When the reaction Si2H6(g) + H* → SiH3* + SiH4(g) (exchange with a surface group; the molecule's Si atom gives one of its own H atoms to the leaving group, and takes the surface's) at a surface Si atom on hydrogen-covered silicon (110) surface (1.25 nm² cell) is calculated with transition-state theory on HSE06-D3(BJ)//r2SCAN+rVV10 (remark: not checked against measurements), the log10 of the reaction rate per free site in s⁻¹ from the gas at 1 Torr and 400 °C is -8.3, the log10 of the reaction rate per free site in s⁻¹ from the gas at 1 Torr and 600 °C is -5.6, the log10 of the reaction rate per free site in s⁻¹ from the gas at 1 Torr and 800 °C is -3.9, the log10 of the reaction rate per free site in s⁻¹ from the gas at 1 Torr and 1000 °C is -2.7, the log10 of the surface reaction rate constant in s⁻¹, starting from the adsorbed state, at 400 °C is -0.9 and the log10 of the surface reaction rate constant in s⁻¹, starting from the adsorbed state, at 600 °C is 2.1. When the etch step (*O)3Si(CH3) + HF(g) → (*O)3SiF + CH4(g) (HF replacing CH3) on α-cristobalite SiO2(101) with 4.9 Si-CH3 per nm² (1.63 nm² cell) is calculated with transition-state theory on HSE06-D3(BJ)//r2SCAN+rVV10 (remark: r2SCAN+rVV10 missed its lab check on barriers), the log10 of the reaction rate per free site (s⁻¹) from the gas at 1 Torr and 25 °C is -24.8, the log10 of the reaction rate per free site (s⁻¹) from the gas at 1 Torr and 250 °C is -13.1, the log10 of the reaction rate per free site (s⁻¹) from the gas at 1 Torr and 600 °C is -6.8, the log10 of the surface reaction rate constant in s⁻¹ at 25 °C, from the adsorbed state is -21.6, the log10 of the surface reaction rate constant in s⁻¹ at 250 °C, from the adsorbed state is -7.3 and the log10 of the surface reaction rate constant in s⁻¹ at 600 °C, from the adsorbed state is 0.3.